{"compound": "Ir3Ga2Al", "space_group": "No. 123", "method": "hybrid DFT (HSE06)", "lowest optical phonon at the zone centre (negative if imaginary) [cm⁻¹]": 73.80}
{"compound": "Ta6Mn4CoPd", "space_group": "No. 139", "method": "DFT-PBEsol", "energy of formation [eV/atom]": -0.18}
{"compound": "Rh3Sn", "space_group": "No. 194", "method": "AM05", "energy of formation [eV/atom]": -0.28}
{"compound": "ThSe2Cl2", "space_group": "C2/m", "system": "-1.5% biaxial strain in the (001) plane", "method": "optB86b-vdW", "theoretical smallest direct gap [eV]": 1.191}
{"compound": "Pt4Rh6LiAu", "space_group": "I4/mmm", "method": "TM", "remark": "doubtful: it includes the strain energy of another functional's geometry", "energy of formation [eV/atom]": 0.00}
{"compound": "BaSr2SnO", "space_group": "No. 123", "method": "r2SCAN+D3(BJ)", "remark": "doubtful: it includes the strain energy of another functional's geometry", "energy of mixing from Ba3SnO and Sr3SnO in the Pm-3m structure [meV/atom]": 29.81}
{"compound": "cobalt digermanide", "space_group": "No. 225", "method": "LAK", "remark": "doubtful: it includes the strain energy of another functional's geometry", "energy relative to the I4/mcm structure [meV/atom]": -96.86}
{"compound": "Ba2Au3", "space_group": "No. 166", "method": "DFT-PBEsol", "phonon-limited resistivity at 300 K [μΩ cm]": 34.4}
{"compound": "Al2PSb", "space_group": "R3m", "system": "at 1 GPa", "method": "hybrid DFT (HSE06)", "theoretical smallest direct gap [eV]": 1.233}
{"compound": "Ba2Al3Sn", "space_group": "No. 25", "method": "PET-OMat-S (machine-learned potential)", "remark": "without LO-TO splitting", "top optical phonon [cm-1]": 349}
{"compound": "CrFe4Pt", "space_group": "No. 216", "method": "hybrid DFT (HSE06)", "theoretical band gap [eV]": 0.00}
{"compound": "BAl3SbAs3", "space_group": "No. 156", "method": "PET-OMAD-S (machine-learned potential)", "bulk modulus [GPa]": 69}
{"compound": "Sc4N3", "space_group": "I4/mmm", "method": "SevenNet-0 (machine-learned potential)", "elastic constant C44 [GPa]": 73.82, "Poisson's ratio (Hill average)": 0.284, "longitudinal speed of sound in a polycrystal [km/s]": 8.274, "transverse speed of sound in a polycrystal [km/s]": 4.543, "elastic Debye temperature [K]": 637.2}
{"compound": "wurtzite cadmium(II) telluride", "system": "biaxial ε_∥ = +0.75%, (11-20) plane", "method": "Stillinger-Weber (force field)", "energy relative to the unstrained cell [meV/atom]": 0.641, "mean in-plane stress, positive in tension [GPa]": 0.400}
{"compound": "ordered In0.25Ga0.75Te0.75Se0.25", "space_group": "No. 156", "system": "biaxial ε_∥ = +0.75%, (0001) plane", "method": "HSE06+D3", "theoretical smallest direct gap [eV]": 1.130, "energy relative to the unstrained cell [meV/atom]": 0.887, "mean in-plane stress, positive in tension [GPa]": 1.246}
{"compound": "CsAu2F3", "space_group": "No. 71", "system": "using the CsAg2F3 cell parameters", "method": "WC", "density of states within about 0.2 eV of the Fermi level [states/eV per atom]": 0.311}